Calculated properties

According to PBEsol on r2SCAN+rVV10 geometries, a free-standing (101) film of 2 cation layers cut from tetragonal (P42/nmc) HfO2 (indexed on a 3.6 × 3.6 × 5.2 Å cell, bare) (remark: not checked against measurements) has a surface energy (mean of both faces) of 1.18 J m-2, an E − E(bulk monoclinic P21/c) of 956.5 meV per cation, a bulk energy of the parent phase with respect to monoclinic P21/c bulk of 134.8 meV per cation and an absolute vacuum-level difference between the two surfaces of 0.00 eV. According to PBEsol on r2SCAN+rVV10 geometries, a free-standing (110) film of 5 cation layers cut from monoclinic (P21/c) ZrO2 (bare) (remark: not checked against measurements) has a surface energy (mean of both faces) of 1.59 J m-2, an E − E(bulk monoclinic P21/c) of 767.4 meV per cation and an absolute vacuum-level difference between the two surfaces of 0.04 eV. According to PBEsol on r2SCAN+rVV10 geometries, a vacuum-separated Hf0.5Zr0.5O2 (100) slab containing 6 cation planes and constructed from the non-centrosymmetric orthorhombic structure (space group Pca2_1) (polar axis [001], Hf planes alternating with Zr planes, NH-for-O substitution at a coverage of 1 per 26 Å² on each surface) (remark: not checked against measurements) has a surface energy (mean of both faces, relative to the crystal and free NH3 and H2O at 0 K) of 2.17 J m-2, a ΔE vs. bulk m-phase (P21/c) and free NH3 and H2O at 0 K of 632.0 meV per cation, a bulk energy of the parent phase with respect to monoclinic P21/c bulk of 55.2 meV per cation and an energy per O-to-NH exchange on the clean film by reaction with NH3 and loss of H2O (products minus reactants) of 1.004 eV.